r2SCAN meta-GGA gives Rh6ScW (space group P4/mmm, No. 123) (remark: metallic, and in good metals electrons carry most of the heat) a bulk over shear modulus of 1.71, a longitudinal sound speed of 6.05 km/s, a transverse sound speed of 3.47 km/s, a mean sound speed of 3.85 km/s, a Debye temperature of 472 K and a minimum lattice thermal conductivity of 1.2 W/(m K).

r2SCAN meta-GGA predicts that CaNi5In (space group R-3m) (remark: metallic, and in good metals electrons carry most of the heat) has a bulk over shear modulus of 2.31, a longitudinal sound speed of 5.18 km/s, a transverse sound speed of 2.71 km/s, a mean sound speed of 3.04 km/s, a Debye temperature of 374 K and a minimum lattice thermal conductivity of 1.0 W/(m K).

r2SCAN meta-GGA gives B6BaIr12 (space group R-3m, No. 166) (remark: metallic, and in good metals electrons carry most of the heat) a bulk over shear modulus of 2.84, a longitudinal sound speed of 4.92 km/s, a transverse sound speed of 2.41 km/s, a mean sound speed of 2.71 km/s, a Debye temperature of 341 K and a minimum lattice thermal conductivity of 0.97 W/(m K).

r2SCAN meta-GGA predicts that AlLa2Pd6 (space group R-3m, No. 166) (remark: metallic, and in good metals electrons carry most of the heat) has a bulk over shear modulus of 3.10, a longitudinal sound speed of 4.26 km/s, a transverse sound speed of 2.03 km/s, a mean sound speed of 2.28 km/s, a Debye temperature of 254 K and a minimum lattice thermal conductivity of 0.65 W/(m K).

r2SCAN meta-GGA gives Co3Ga2Mn (space group Cmmm, No. 65) (remark: metallic, and in good metals electrons carry most of the heat) a bulk over shear modulus of 1.86, a longitudinal sound speed of 5.77 km/s, a transverse sound speed of 3.23 km/s, a mean sound speed of 3.59 km/s, a Debye temperature of 470 K and a minimum lattice thermal conductivity of 1.3 W/(m K).

r2SCAN meta-GGA predicts that C12Ho8Rh5 (space group C2/m, No. 12) (remark: metallic, and in good metals electrons carry most of the heat) has a bulk over shear modulus of 1.90, a longitudinal sound speed of 4.79 km/s, a transverse sound speed of 2.66 km/s, a mean sound speed of 2.97 km/s, a Debye temperature of 364 K and a minimum lattice thermal conductivity of 0.96 W/(m K).

r2SCAN meta-GGA gives CuRhScY (space group F-43m, No. 216) (remark: metallic, and in good metals electrons carry most of the heat) a bulk over shear modulus of 3.23, a longitudinal sound speed of 4.71 km/s, a transverse sound speed of 2.21 km/s, a mean sound speed of 2.48 km/s, a Debye temperature of 279 K and a minimum lattice thermal conductivity of 0.72 W/(m K).

r2SCAN meta-GGA predicts that Ca2In6Pd (space group P-3m1, No. 164) (remark: metallic, and in good metals electrons carry most of the heat) has a bulk over shear modulus of 3.67, a longitudinal sound speed of 3.37 km/s, a transverse sound speed of 1.51 km/s, a mean sound speed of 1.70 km/s, a Debye temperature of 173 K and a minimum lattice thermal conductivity of 0.42 W/(m K).